Measurements on CrTe (P63/mmc) find a saturation moment per atom of 1.2 μB (extrapolated to 0 K). With r²SCAN+rVV10, we obtain for CrTe (space group P4/nmm) a net magnetization of 0.00 μ_B/atom.
With r2SCAN, we obtain for Pd2CaBaO5 (space group No. 18) a net magnetization of 0.00 μ_B/atom.